DFT results

Q: What does GGA-PBEsol give for (Lu, F)-codoped TiO2 in the α-PbO2 structure (1 Lu_Ti + 1 F_O in 16 f.u.) (minimum-energy configuration among those examined, at zero applied stress) (remark: the same calculation in r2SCAN+rVV10 missed its lab check; the rutile cell can't hold a distortion that may lower it; these methods wrongly put other TiO2 phases below rutile; the α-PbO2-type cell's phonons weren't tested)?
A: The energy relative to the rutile phase is -25.5 meV per formula unit.

Q: What does GGA-PBEsol give for α-PbO2-type TiO2 with 2 In for Ti and 1 O vacancy in 16 formula units (lowest arrangement found, stress-free) (remark: the same calculation in r2SCAN+rVV10 missed its lab check; the rutile cell can't hold a distortion that may lower it; these methods wrongly put other TiO2 phases below rutile; the α-PbO2-type cell's phonons weren't tested)?
A: The energy relative to the rutile phase is 0.9 meV per formula unit.